Computed values

We ran PBEsol on HSE06 geometries on a Mo interstitial defect in silicon-I (charge +1, spin 1/2, about C3v symmetry, nucleus: Si with 4 Si at 2.36 to 2.37 Å, 5.93 Å from the atom with the most spin, mean of 3 alike) (remark: sensitive to the k-mesh) and found that its spin-up minus spin-down electron count in the atom's Voronoi cell is 0.008 electrons.
When P on Si's site next to interstitial H in 4H-SiC (space group P63mc) (4H polytype, charge +1, spin 1/2, on the hexagonal site of Si, about C3v symmetry, nucleus: Si with 4 C at 1.86 to 1.93 Å, 2.65 Å from the atom with the most spin, mean of 3 alike) is calculated with DD-PBE0 on HSE06 geometries (remark: this charge is never the stable one), the spin-up minus spin-down electron count in the atom's Voronoi cell is 0.034 electrons.
We ran DFT-HSE06 on a hafnium–oxygen divacancy in monoclinic hafnium oxide (space group P2_1/c) (charge -1, spin 1/2, on the O site with 3 Hf at a mean 2.08 Å, about C1 symmetry, nucleus: Hf with 7 O at 2.01 to 2.26 Å, 2.12 Å from the atom with the most spin) (remark: this charge is never the stable one) and found that its spin-up minus spin-down electron count in the atom's Voronoi cell is -0.009 electrons, its spin-up minus spin-down s occupation in the atom's PAW sphere is -0.001 electrons, its spin-up minus spin-down p occupation in the atom's PAW sphere is -0.001 electrons and its integrated d spin density inside the atomic PAW sphere is -0.010 electrons.